amorphous SiO2 with 4.1 OH per nm², tricarbonyl(trimethylenemethane)ruthenium adsorbed on a full inhibitor layer of 1,2,4-triazole (bound by triazole + OH* → C2H2N3* + H2O; 3.4 per nm²), less one molecule per cell,, 1.45 nm² cell
functional: transition-state theory on ωB97M-V//r2SCAN+rVV10
remark: not checked against measurements; one patch of a glass that a learned potential made; the slab has a lower form; with estimated vibrations
activation energy of non-dissociative desorption at 250 °C (Arrhenius): 0.58 eV
log10 of the molecular desorption rate constant in s⁻¹ at 150 °C: 10.6
log10 of the molecular desorption rate constant in s⁻¹ at 250 °C: 12.0
log10 of the molecular desorption rate constant in s⁻¹ at 350 °C: 12.8

W(110) (clean surface), isopropoxodimethylaluminium adsorbed, in-plane cell area 1.13 nm²
functional: transition-state theory on rev-vdW-DF2//r2SCAN+rVV10
remark: this method missed its lab check on desorption
activation energy of non-dissociative desorption at 250 °C (Arrhenius): 2.53 eV
log10 of the molecular desorption rate constant in s⁻¹ at 150 °C: -10.2
log10 of the molecular desorption rate constant in s⁻¹ at 250 °C: -4.4
log10 of the molecular desorption rate constant in s⁻¹ at 350 °C: -0.5
log10 of the molecular desorption rate constant in s⁻¹ at 450 °C: 2.3

clean TiN(100) surface, tricarbonyl(trimethylenemethane)ruthenium adsorbed on a full inhibitor layer of bis(dimethylamino)dimethylsilane (bound by SiMe2(NMe2)2 → SiC4H12N* + C2H6N*; 1.1 per nm²), in-plane cell area 1.78 nm²
functional: transition-state theory on r2SCAN+rVV10
remark: not checked against measurements; its electronic state is in doubt; with estimated vibrations
activation energy of non-dissociative desorption at 250 °C (Arrhenius): 0.75 eV
log10 A (s⁻¹), molecular desorption, 250 °C: 17.5
log10 of the molecular desorption rate constant in s⁻¹ at 150 °C: 8.6
log10 of the molecular desorption rate constant in s⁻¹ at 250 °C: 10.3
log10 of the molecular desorption rate constant in s⁻¹ at 350 °C: 11.4

Mo(110) (clean surface), MoO2Cl2 adsorbed on a full inhibitor layer of C6H6 (bound by C6H6 → C6H5* + ½ H2; 2.6 per nm²), less one molecule per cell,, in-plane cell area 1.54 nm²
functional: transition-state theory on optB88-vdW//r2SCAN+rVV10
remark: not checked against measurements; with estimated vibrations
activation energy of non-dissociative desorption at 400 °C (Arrhenius): 4.97 eV
log10 of the molecular desorption rate constant in s⁻¹ at 250 °C: -29.8
log10 of the molecular desorption rate constant in s⁻¹ at 400 °C: -19.0
log10 of the molecular desorption rate constant in s⁻¹ at 550 °C: -12.3